Simulation summary

When BiHg$_{3}$Se$_{4}$Br(10$\bar{1}$0) in P6$_{3}$mc, hexagonal is calculated with r2SCAN+rVV10 (remark: perhaps lowered by a distortion), the surface energy is 0.48 J/m2.
We ran r2SCAN on Ni4Sb3Te2 in P63/mmc and found that its energy of formation is -0.26 eV/atom.
When CaYTe2 in P63/mmc is calculated with r2SCAN+rVV10, the energy of formation is -1.69 eV/atom.
We ran HSE06 on Sr$_{5}$Bi$_{6}$NiO$_{12}$Br$_{6}$ in Amm2, orthorhombic and found that its calculated least direct gap is 3.27 eV.
When YRuVO$_{6}$ in Cccm, orthorhombic is calculated with r2SCAN, the largest atomic moment is 1.04 μB, the magnetisation is 0.12 T, the size of the spin polarisation at Fermi level is 41 % and the lead of parallel spins over the best other order is 174 meV per magnetic atom.
We ran r2SCAN+rVV10 on Sb$_{2}$SiTe$_{5}$ in P$\bar{1}$, triclinic and found that its volume is 33.5 Å³/atom.
We ran HSE06 on NaCa$_{2}$Se in P4/nmm, tetragonal and found that its bulk modulus in HSE06 is 21 GPa, its shear modulus in HSE06 is 15 GPa and its Young's modulus in HSE06 is 36 GPa.
When Sc$_{2}$B$_{4}$O$_{9}$ in Pc, monoclinic (nonmagnetic calculation) is calculated with r2SCAN, the density is 3.34 g/cm³ and the cohesive energy is 6.79 eV/atom.
When MgSi$_{3}$ in P$\bar{3}$, trigonal is calculated with r2SCAN, the energy of formation is 0.03 eV/atom.
We ran r2SCAN on MnFe$_{5}$ in P6$_{3}$mc, hexagonal and found that its calculated band gap is 0.00 eV.
When Co$_{2}$Pt$_{8}$Be$_{7}$Ga$_{3}$ in Pmmm, orthorhombic is calculated with r2SCAN, the shear modulus is 74 GPa and the Young's modulus is 199 GPa.
We ran r2SCAN+rVV10 on Sr$_{3}$Mn$_{2}$Sb$_{2}$Te$_{2}$ in R$\bar{3}$m, rhombohedral and found that its density is 5.05 g/cm³, its energy above competing phases is 6 meV/atom and its cohesive energy is 3.86 eV/atom.
We ran r2SCAN+rVV10 on CsTl2Fe3O6 in P321 and found that its net moment is 0.00 μB/atom.
We ran r2SCAN on Co$_{2}$In$_{2}$Si$_{3}$ in P3m1, trigonal and found that its net moment is 0.00 μB/atom.
We ran r2SCAN+U+rVV10 on CuAl2O4 in P42/mcm and found that its net moment is 0.00 μB/atom.
We ran r2SCAN on Zn$_{2}$InNbN$_{4}$ in Pmn2$_{1}$, orthorhombic and found that its net moment is 0.00 μB/atom.